Computed values

Formula & Case & Functional & Remark & Stable charge across the gap of amorphous In3GaZn2O8 [e] \\
\hline
interstitial Zn atom in the vicinity of the a-HfO$_{2}$/a-In$_{3}$GaZn$_{2}$O$_{8}$ interface & 0.2 Å into the amorphous HfO2 from interface 2, bonded to 4 O at charge +2 & DFT-HSE06 & one site in one model; shallow levels aren't counted & 2 \\
Ga replacing Al near the interface of an amorphous Al$_{2}$O$_{3}$ layer on amorphous In$_{3}$GaZn$_{2}$O$_{8}$ & site in the amorphous Al$_{2}$O$_{3}$ film, 4.4 Å off interface 2, CN = 5 (O) & HISS & one site in one model; shallow levels aren't counted & 0.00 \\